According to r2SCAN+rVV10, the reaction O-H* + Ru(EtCp)(dmpd) → O-Ru(dmpd)* + EtCpH (Ru(EtCp)(dmpd) = (2,4-dimethylpentadienyl)(ethylcyclopentadienyl)ruthenium) on amorphous HfO2 with 6.7 OH per nm² (1.19 nm² cell) (remark: this method missed its lab check on barriers; crowded by its periodic images; one patch of a glass that a learned potential made) has an activation barrier relative to the adsorbed state of 2.03 eV and an ETS relative to the separated reactants of 0.61 eV.

According to r2SCAN on r2SCAN+rVV10 geometries, the reaction Si-Si + HF → Si-F + H-Si of one molecule with one Si-Si bond in hydrogenated a-SiC containing 42 atom % H (Si40C44H60 supercell) (at the bond site of the lowest-energy saddle point identified) (remark: barely checked against measurements; the glass is a bond-switching model; probably about 0.2 eV too low, to judge by coupled cluster on molecules) has a reaction barrier measured from the molecule's most stable state beside the bond of 1.09 eV.